formula	symmetry	system	method	remark	surface energy [J/m2]
MgTiZn	P4/nmm	(100) surface, 7.9 Å film	r²SCAN+D3(BJ)	-	1.72
Bi3SbTe2	C2/c	(010) surface, film thickness 13.9 Å	SevenNet-0 (machine-learned potential)	-	0.15
Sc4STe5	C2/m	(100) surface, 8.4 Å film	DFT (r2SCAN)	-	0.24
Mn2Ga2Sn	P-3m1	(10-10) surface, film thickness 7.5 Å	DFT (PBEsol)	-	1.44
Li2S	Pnma	(010) surface, film thickness 3.8 Å	DFT (r2SCAN)	-	0.48
PbBrI	Pnma	(110) surface, film thickness 10.0 Å	PBEsol+D3(BJ)	doubtful: it includes the strain energy of another functional's geometry	0.47
Ti2TaSn	P4/mmm	(110) surface, film thickness 9.6 Å	mBEEF	doubtful: it includes the strain energy of another functional's geometry	1.73
Nb2MnPd	P4/mmm	(110) surface, film thickness 8.1 Å	DFT (r2SCAN)	-	2.23